Computed values

formula & symmetry & functional & formation energy per atom [eV atom⁻¹] & experiment \\
\hline
copper ferrite (CuFe$_2$O$_4$) & #8 & r2SCAN & -1.34 & CuFe2O4 (phase not stated): formation enthalpy = -230.69 kcal/mol, or -1.4291 eV/atom (single crystal, 298 K) \\
Rb$_2$PoF$_6$ & #87 & PBE0 & -2.56 & - \\
silver niobate (AgNbO$_3$) & #221 & r2SCANh & -2.07 & - \\
lithium metaborate (LiBO$_2$) & #13 & r2SCAN+rVV10 & -2.54 & LiBO2 (P21/c): formation enthalpy = -1032.2 kJ/mol, or -2.6745 eV/atom (298.15 K) \\